MgF2 in P42/mnm, rutile-type structure, in tension along [110], other stresses relaxed
functional: r2SCAN meta-GGA
remark: past the first instability in r2SCAN
Mg-F bond length (most elongated bond of this type) under a tensile strain of 10%: 2.211 Å
Mg-F bond length (most elongated bond of this type) under a tensile strain of 12.5%: 2.287 Å
Mg-F bond length (most elongated bond of this type) under a tensile strain of 15%: 2.372 Å
Mg-F bond length (most elongated bond of this type) under a tensile strain of 17.5%: 2.463 Å